DFT results

formula & system & method & remark & lowest of the three normal-mode frequencies of carbon in a rigid host [cm^-1] & frozen-host C vibrational frequency ν2 (second of three in ascending order) [cm^-1] & highest of the three C vibrational frequencies with host atoms fixed [cm^-1] \\
\hline
single C atom inserted into amorphous Al60Ti40 & in one cell, at the highest saddle of the easiest endless path, with nearby atoms Ti 1.97, Ti 1.97, Ti 2.00, Al 2.07 Å away & DFT (r2SCAN) & a learned potential made the glass; no mode is imaginary here, as the unstable one also moves the host & 144 & 565 & 625 \\